Computed values

a single Mn adatom on Cu(110) under 1.5% of biaxial compression was studied in r2SCAN+rVV10, where its distance to the nearest Cu atom (at the easiest hop's saddle) equals 2.38 Å, its height above the clean surface's outermost atom (at the easiest hop's saddle) equals 1.29 Å, its Bader charge (at the easiest hop's saddle) equals 0.60 e and its magnitude of its Hirshfeld spin moment (at the easiest hop's saddle) equals 4.70 μB.
Within RPBE//rev-vdW-DF2, the CH₃Cl adsorbate on a Mo/Si-terminated (110) slab of tetragonal MoSi₂ (remark: the same calculation in rev-vdW-DF2 missed its lab check) is found to have an adsorption energy (negative if bound) of -0.11 eV and a formation energy (against CH4(g), HCl(g) and H2(g)) of 0.82 eV.
C-substituted GaP (F-43m, Ga-site dopant fraction 6.25%, dopant concentration 1.5×10²¹ cm⁻³) (periodic array of neutral dopants, at the undoped r2SCAN lattice, no spin-orbit coupling) was studied in TASK on r2SCAN geometries (remark: not checked against measurements; one dopant per cell can't show mixed charge states), where its number of free carriers per dopant in the host's bands equals 0.00.
Within r2SCAN with semicore states, an In atom (bonded to 6 O at 2.07 to 2.40 Å) in amorphous multicomponent oxide with In, Ga and Zn cations in a mole ratio of 2:1:2 (defect-free, quenched sample 7) (remark: such values missed their lab check, which had only other elements; a learned potential made the glass) is found to have a quadrupole coupling C_Q of ¹¹⁵In of 326 MHz.
Within PBEsol on HSE06 geometries, an O vacancy (charge 0; 2.7 Å into the amorphous Hf0.5Zr0.5O2 from the interface; nearest its centre are Zr at 1.9 Å, O at 2.0 Å and Hf at 2.0 Å) in a stack of bilayer of a-Hf₀.₅Zr₀.₅O₂ on top of a-SiO₂ (remark: atoms' shifts narrowly missed their lab check; one small model of the interface) is found to have an initial-state O 1s binding-energy shift caused by the defect (one atom 2.9 Å from the defect's centre, the lower in value of 2 sorts there) of -0.06 eV, an initial-state O 1s binding-energy shift caused by the defect (one atom 2.9 Å from the defect's centre, the higher in value of 2 sorts there) of 0.16 eV, an initial-state O 1s binding-energy shift caused by the defect (one atom 3.0 Å from the defect's centre) of 0.00 eV, an initial-state O 1s binding-energy shift caused by the defect (mean over 2 atoms 3.1 Å from the defect's centre, the lower in value of 2 sorts there) of -0.08 eV, an initial-state O 1s binding-energy shift caused by the defect (one atom 3.1 Å from the defect's centre, the higher in value of 2 sorts there) of 0.02 eV and an initial-state O 1s binding-energy shift caused by the defect (one atom 3.2 Å from the defect's centre) of -0.16 eV.
Within LAK on r2SCAN geometries, an O atom (bonded to 3 In and 1 Zn at 2.18 to 2.28 Å) in amorphous indium zinc oxide with an atomic In:Zn ratio of 2:1 (defect-free, quenched sample 5) (remark: such values missed their lab check; a learned potential made the glass) is found to have a quadrupole coupling C_Q of ¹⁷O of 2.71 MHz.
Within binary-encounter-Bethe (BEB) theory on G0W0 levels//ωB97X-D3(BJ), gaseous ZrFCl (name: chlorofluorozirconium) (remark: not checked against measurements) is found to have a peak total electron-impact ionization cross section of 9.93 Å² and an electron energy at the peak of the ionization cross section of 71 eV.
the elementary step CH₃CH₂I* + * → CH₃CHI* + H* on Pt(111) was studied in harmonic transition-state theory on r2SCAN+rVV10//rev-vdW-DF2 (remark: the same calculation in rev-vdW-DF2 missed its lab check on barriers), where its log10 of the forward rate constant in s⁻¹ (200 °C) equals 3.3, its log10 of the forward rate constant in s⁻¹ (300 °C) equals 5.0, its log10 of the forward rate constant in s⁻¹ (400 °C) equals 6.1, its log10 of the backward rate constant in s⁻¹ (300 °C, per site at unit coverages) equals 0.6 and its log10 of the reaction probability per collision from the gas (300 °C) equals 0.0.
The S PKA in WS₂ (tungsten disulfide) (2H polytype, bonded to 3 W, 150-atom cell at 0 K, at r2SCAN+rVV10's lattice, kicked along [-1 0.04 0.96 0.42], 4° from pointing at a bonded neighbour, on a line that passes 0.2 Å from the W atom 2.4 Å ahead, one trajectory after a recoil of 17.2 eV) was studied in r2SCAN molecular dynamics, where its distance of the struck atom from its site (at 445.55 fs) equals 5.30 Å, its distance of the struck atom from its site (at 663.19 fs) equals 5.65 Å and its distance of the struck atom from its site (at 992.3 fs) equals 5.06 Å.
Within r2SCAN on PBEsol geometries, Hf solute substituting for Ta at the screw dislocation with Burgers vector 1/2⟨111⟩ in Ta (tantalum) [Im3̄m] (Burgers vector 1/2⟨111⟩, line along ⟨111⟩, one defect per 8.5 Å of line) (remark: this method missed its lab check) is found to have a binding energy to the dislocation (positive if they attract) of 0.17 eV.
the aqueous cleavage of the Si-C bond of Si(OH)2F-CH2SiH3 (a cluster model of SiC or SiCO) by OH⁻ with N(CH3)4⁺ (3 further explicit waters, etchant at 1 mol/L, its parts already together, associative path) was studied in LC-ωPBE-D3(BJ)/SMD//B3LYP-D4 (remark: this method missed its lab check), where its Gibbs energy of the reactant complex relative to the separated reactants (25 °C) equals -25.5 kJ/mol, its Gibbs energy of the first transition state relative to the separated reactants (Si-O forms, 25 °C) equals 34.1 kJ/mol, its Gibbs energy of the intermediate relative to the separated reactants (adduct, 25 °C) equals 0.4 kJ/mol, its Gibbs energy of the second transition state relative to the separated reactants (Si-C breaks and H transfer, 25 °C) equals 102.8 kJ/mol and its Gibbs energy of the product complex relative to the separated reactants (25 °C) equals -92.2 kJ/mol.
A Si atom (in SiH3; bonded to 3 H, and to Si of the surface) of reacted Si2H6 (split into SiH3 (on Si) and SiH3 (on Ge)) on uncovered (100) face of Si₀.₅Ge₀.₅, reconstructed into asymmetric dimers with primitive (2×2) periodicity (coverage 0.82 per nm²) was studied in r2SCAN on r2SCAN+rVV10 geometries (remark: one random arrangement of the alloy; other products may be lower), where its Bader charge of Si (ground state) equals 1.96 e, its Bader charge of Si (with the core hole, counting its charge) equals 0.90 e and its adsorbate's gain of Bader electrons with the core hole (which overstates the charge transfer) equals 0.83.